Calculated properties

Al8Te4Se3S (P3m1, No. 156), biaxially strained by -1.2% in the (0001) plane; HSE06@PBE; computed smallest valence-to-conduction band gap at the same k-point 2.058 eV
tantalum vanadium oxide (TaVO5) (Pmm2, No. 25); HSE06; computed smallest valence-to-conduction band gap at the same k-point 2.564 eV